Computed values

Calculations on a silicon dangling bond back-bonded to three oxygen atoms near the interface of SiO2 with Si(001) (3.1 Å into the amorphous SiO2 from interface 1, total charge 0, reaction: Si• + H2O → Si-OH + H) with hybrid DFT (HSE06) (remark: one path at one site in one model; the bonds that change differ from those named; the released atom ends up bonded, not free; not checked against measurements) yield a transition-state energy, ETS, with the bare neutral dangling bond and H2O in the gas phase as the energy zero of 0.12 eV and an energy of the final state with respect to the neutral dangling bond plus free H2O of -1.54 eV. Calculations on a dangling bond on an As atom bonded to two Ga atoms and one In atom close to the In0.5Ga0.5As(110)/Al2O3 interface (1.0 Å into the In0.5Ga0.5As from interface 1, the upper (110) face of In0.5Ga0.5As against Al2O3, total charge 0, reaction: As• + H2O → As-OH + H) with RPBE (remark: one path at one site in one model; the released atom ends up bonded, not free; an end point may not be fully relaxed; more than one step, with one saddle converged; not checked against measurements) yield a transition-state energy, ETS, with the bare neutral dangling bond and H2O in the gas phase as the energy zero of 2.10 eV.